## hexagonal CoMnGe in P-62m, (10-10) facet, slab thickness = 21.0 Å
DFT (PBEsol) results
electronic density of states near the Fermi level (within about 0.2 eV): 0.619 states/eV per atom
spin polarisation in the vicinity of the Fermi level: -27.58 %
largest local magnetic moment (spin contribution): 3.421 μB

## rhombohedral InAgSe<sub>2</sub> in R-3m, aluminum substituting for indium, substitution level 1/7
DFT (PBEsol) results
electronic density of states near the Fermi level (within about 0.4 eV): 0.338 states/eV per atom